Calculated properties

Zn3MnS4 in P-43m by DFT (r2SCAN) → elastic shear modulus 29.6 GPa, Young's modulus E 78.4 GPa, Poisson's ratio 0.32, density ρ 3.91 g/cm³, hydrostatic bulk modulus 73.6 GPa, universal anisotropy index (5G_V/G_R + K_V/K_R − 6) 0.86
Mg3ScLa12 in P4/mmm by DFT (r2SCAN) → elastic shear modulus 19.9 GPa, Young's modulus E 48.2 GPa, Poisson's ratio 0.21, density ρ 5.39 g/cm³, hydrostatic bulk modulus 27.7 GPa, universal anisotropy index (5G_V/G_R + K_V/K_R − 6) 0.26